{"compound": "TiIn2CaO6", "space_group": "R3", "method": "DFT (PBEsol)", "bulk elastic modulus [GPa]": 157}